- a-InGaZnO4 at a low density of 5.24 g/cm³, H atom (of a hydroxyl; nearest O at 0.968 and 2.52 Å; its O has Zn at 2.04 Å (which has 4 O), Zn at 2.18 Å (5 O), In at 2.24 Å (5 O)) at interstitial H (charge -1; as a hydroxyl; nearest metals Zn at 2.5 Å, In at 2.7 Å, Zn at 2.7 Å, Ga at 3.0 Å and Zn at 3.2 Å): LAK on r²SCAN geometries (remark: such values missed their lab check, which had only other elements; a learned potential made the glass; metals trap two of the electrons, and in HSE06 such forms are almost never as stable as charge +1; includes a lasting rearrangement of the glass) ²H C_Q 0.302 MHz, EFG asymmetry parameter η 0.02